First-principles data

When the reaction Si-O + H2O → Si-OH + H-O of one molecule with one Si-O bond in amorphous SiO2 with one OH group to six Si (modelled as Si36O75H6) (at one 1.61 Å bond picked as typical, with the attacked Si bonded to 4 O, and the leaving O to 2 Si at an angle of 171° to the bond, at the transition state) is calculated with r²SCAN+rVV10 (remark: the glass is a bond-switching model), the Si(attacked)–O(leaving) distance is 2.04 Å, the d(Si–O) between the attacked atom and the O from the molecule is 1.78 Å, the distance between the O of the molecule and the transferred H is 1.66 Å and the d(O_leaving–H_transferred) is 1.00 Å.

When gaseous PhNHMe (name: N-methylaniline) is calculated with binary-encounter-Bethe (BEB) theory on Hartree-Fock orbitals with an ωB97M-V threshold, the peak electron-impact total ionization cross section (TICS) is 17.7 Å².

We ran ωB97M-V/SMD//B3LYP-D4 with no outer waters on the formation of the neutral complex [Ru(C3H2O4)(H2O)4] from [Ru(H2O)6]²⁺ and C3H2O4²⁻ with release of 2 H2O in aqueous solution (ligand, in any protonation state: malonate) (remark: this method missed its lab check; the method's mean absolute error on like measurements is 8.1 log units) and found that its decadic logarithm of the complexation constant at 25 °C is 15.3 and its standard Gibbs free energy of reaction at 25 °C is -87.3 kJ mol⁻¹.

We ran DFT-PBEsol on LuCd2 in P6/mmm (remark: not checked against measurements; the lattice has imaginary phonons at 295 K in one or more functionals) and found that its spin-summed Fermi surface area is 29.2 Å⁻², its Fermi velocity averaged over the Fermi surface is 7.55 ×10⁵ m/s and its Fermi-level DOS per atom is 0.580 states/(eV atom).

We ran PBE0-D3(BJ)//ωB97X-D3(BJ) on gaseous Se(iPr)2 (name: diisopropylselenium) (remark: not checked against measurements) and found that its ionization energy (adiabatic) is 7.74 eV.

When the reaction O-H* + RuCpEt(CO)2 → O-Ru(C5H5)(CO)2* + C2H6 (RuCpEt(CO)2 = dicarbonyl(cyclopentadienyl)(ethyl)ruthenium) on OH-terminated amorphous HfO2 (6.7 OH nm⁻²) (1.19 nm² cell, gas at 10 Pa) is calculated with transition-state theory on optB88-vdW//r²SCAN+rVV10 (remark: r2SCAN+rVV10 missed its lab check on sticking probabilities; one patch of a glass that a learned potential made; with estimated vibrations), the log10 of the site-normalized net reaction rate in s⁻¹ at 150 °C, with competing channels neglected is -7.9, the log10 of the site-normalized net reaction rate in s⁻¹ at 250 °C, with competing channels neglected is -6.8, the log10 of the site-normalized net reaction rate in s⁻¹ at 350 °C, with competing channels neglected is -6.0 and the log10 of the site-normalized net reaction rate in s⁻¹ at 450 °C, with competing channels neglected is -5.4.

We ran transition-state theory on r²SCAN+rVV10 on the reaction SiMe2Cl2 → SiC2H6* + Cl* + Cl* (in which further bonds part too; SiMe2Cl2 = dichlorodimethylsilane) on bare W(110) (1.13 nm² cell, gas at 10 Pa) (remark: this method missed its lab check on sticking probabilities; other bonds change too) and found that its log10 of the site-normalized net reaction rate in s⁻¹ at 150 °C, with competing channels neglected is 4.1, its log10 of the site-normalized net reaction rate in s⁻¹ at 250 °C, with competing channels neglected is 3.5, its log10 of the site-normalized net reaction rate in s⁻¹ at 350 °C, with competing channels neglected is 3.0 and its log10 of the site-normalized net reaction rate in s⁻¹ at 450 °C, with competing channels neglected is 2.6.

When the vacancy–H complex (V(O)–H(i)) in alpha-quartz GeO2 in P3121 (charge 0, spin 1/2, about C1 symmetry, nucleus: O with 1 H at 0.98 Å and 2 Ge at 1.80 to 2.17 Å, 3.75 Å from the atom with the most spin) is calculated with hybrid DFT (HSE06) (remark: this charge is never the stable one), the ¹⁷O isotropic hyperfine coupling constant is -39.3 MHz, the axial component of the ¹⁷O hyperfine tensor, (A∥ − A_iso)/2 is -2.54 MHz, the CQ(¹⁷O) is 8.29 MHz, the quadrupolar asymmetry parameter ηQ is 0.56, the site spin magnetisation (Voronoi-cell integration) is 0.019 electrons and the integrated s spin density inside the atomic PAW sphere is 0.004 electrons.

We ran r²SCAN+rVV10 on SiH2(NEt2)2 adsorbed on bare MgO(100) (coverage 0.57 per nm², intact) and found that its slab deformation energy is 0.49 eV, its adsorbate distortion energy is 1.90 eV, its interaction energy of the deformed adsorbate and surface is -4.27 eV and its non-local van der Waals contribution to the adsorption energy is -0.72 eV.

We ran PBEsol (partly with r²SCAN force constants) + T-matrix and Boltzmann transport on P on In's site in wurtzite InN in P63mc (charge +2, no free-carrier scattering, 1e20 defects/cm³) (remark: the same calculation in r2SCAN missed its lab check on dopants that give free carriers; the host's gap nearly or wholly closes in this functional) and found that its average phonon-defect relaxation rate 1/τ at 0.5 THz, mass mismatch only is 0.011 ns⁻¹, its average phonon-defect relaxation rate 1/τ at 1 THz, mass mismatch only is 0.17 ns⁻¹, its average phonon-defect relaxation rate 1/τ at 1.5 THz, mass mismatch only is 0.79 ns⁻¹, its average phonon-defect relaxation rate 1/τ at 2 THz, mass mismatch only is 2.4 ns⁻¹, its average phonon-defect relaxation rate 1/τ at 3 THz, mass mismatch only is 20 ns⁻¹ and its average phonon-defect relaxation rate 1/τ at 4 THz, mass mismatch only is 49 ns⁻¹.

We ran harmonic transition-state theory on r²SCAN+rVV10//rev-vdW-DF2 on the reaction Ru(EtCp)2* → Ru(cyclo[C(CHCH3)CHCHCHCH])(EtCp)* + H* on Ru(0001) precovered with 10.1 H per nm² (1.59 nm² cell) (remark: the same calculation in rev-vdW-DF2 missed its lab check on clean surfaces' barriers; the search may have missed a lower arrangement of the layer; may be too fast, as any rise to the separated fragments isn't counted) and found that its base-10 logarithm of the forward reaction rate constant in s⁻¹ at 200 °C is 9.2, its base-10 logarithm of the forward reaction rate constant in s⁻¹ at 300 °C is 9.9 and its base-10 logarithm of the forward reaction rate constant in s⁻¹ at 400 °C is 10.4.

We ran HISS on N on O's site in amorphous In-Ga oxide (In:Ga = 1:1) (at an O site originally bonded to Ga at 1.83 Å, In at 2.09 Å, In at 2.10 Å, Fermi level at the conduction band minimum, against ½N2 and ½O2) (remark: a learned potential made the glass; not checked against measurements, and a related check on crystals missed; a single hole may be bound too weakly; one site in one model) and found that its formation energy in charge state 0 is 4.70 eV.